{"formula": "(001) Mn₆Co₅Ni surface", "sg": "Immm, No. 71", "case": "12.0 Å thin film", "xc": "r2SCAN", "net magnetization [μ_B/atom]": 2.4}
{"formula": "Ba₂Pd₄InSn₃", "sg": "C222, No. 21", "case": "Au-on-Pd substitution (site 2 of 3), on 1 of 12 sublattice sites", "xc": "v2-sregTM", "density of states N(E) averaged over approximately EF ± 0.4 eV [states/eV per atom]": 0.585}
{"formula": "LaPtGa3", "sg": "I4mm", "case": "(100) surface, 6.5 Å film", "xc": "r²SCAN+SOC", "WF [eV]": 4.0}
{"formula": "Ba3CaAu", "sg": "Pm-3m", "case": "neutral Ba interstitial, 35-atom cell", "xc": "MS-B86bl", "remark": "doubtful: a label or description may not fit the structure that was computed", "density of states N(E) averaged over approximately EF ± 0.4 eV [states/eV per atom]": 1.244}
{"formula": "NbPt8", "sg": "I4/mmm", "xc": "r2SCAN", "unit-cell parameter a [Å]": 8.404, "cell parameter along the c axis [Å]": 3.931, "crystallographic density Dx [g/cc]": 19.78, "avg. NN distance rNN [Å]": 2.751, "minimum atomic pair distance r_min [Å]": 2.730}
{"formula": "ZnAl₂SnO₆", "sg": "R3, No. 146", "case": "neutral Al vacancy (site 1 of 2), calculated in a cell of 40 atoms", "xc": "mBEEF", "net spin magnetisation per cell [Bohr magnetons]": 3, "maximum site-projected spin moment [Bohr magnetons]": 0.492}
{"formula": "La₃RhIn₃Sn₂", "sg": "P31m, No. 157", "case": "neutral Sn vacancy, calculated in a cell of 27 atoms", "xc": "r2SCAN", "density of states N(E) averaged over approximately EF ± 0.4 eV [states/eV per atom]": 0.479}
{"formula": "La2Rh2In3", "sg": "C2/m", "case": "(100) surface, 14.1 Å film", "xc": "r2SCAN", "density of states N(E) averaged over approximately EF ± 0.2 eV [states/eV per atom]": 0.728}